First-principles data

Calculations on bis(ethylcyclopentadienyl)ruthenium adsorbed on a full inhibitor layer of 1,3-diisopropylimidazol-2-ylidene (bound by IiPr + H* → C9H17N2*; 0.7 per nm²) on a-SiO2 (4.1 OH/nm²) (1.45 nm² supercell) with transition-state theory on r2SCAN+rVV10 (remark: not checked against measurements; one patch of a glass that a learned potential made; the slab has a lower form; with estimated vibrations) yield a k_B T² d ln k_des/dT for molecular desorption at 250 °C of 0.80 eV, a log10(ν_des / s⁻¹) for desorption of the intact molecule at 250 °C of 18.2, a log10 of the first-order rate constant for molecular desorption in s⁻¹ at 150 °C of 8.6, a log10 of the first-order rate constant for molecular desorption in s⁻¹ at 250 °C of 10.5 and a log10 of the first-order rate constant for molecular desorption in s⁻¹ at 350 °C of 11.7.